DFT results

ordered Cd0.25Hg0.375Zn0.375S (P3m1); MACE-MPA-0 (machine-learned potential); shear modulus (Hill average): 18.52 GPa; Young's modulus (Hill average): 49.88 GPa; elastic constant C11: 76.16 GPa; elastic constant C12: 42.58 GPa; elastic constant C13: 36.84 GPa; elastic constant C33: 104.9 GPa